Simulation summary

S at the asymmetric 70° grain boundary (10 -6 -4 1)/(8 -6 -2 -9) in hcp Ru, lowest arrangement found, 3.97 solute atoms per nm² by DFT-PBEsol (remark: not checked against measurements; the solute changed the boundary's structure; a lower structure may exist) => segregation energy from its most stable site in bulk Ru (negative if bound) (mean per solute atom) -3.21 eV